Computed values

manganese at a Σ19 [1-10](116) symmetrical tilt grain boundary in body-centered cubic molybdenum, number of solute atoms per unit GB area = 1.63 nm⁻²; r²SCAN (remark: this method missed its lab check); minimum segregation energy over all sites, relative to the most stable bulk Mo site (negative if bound): -0.77 eV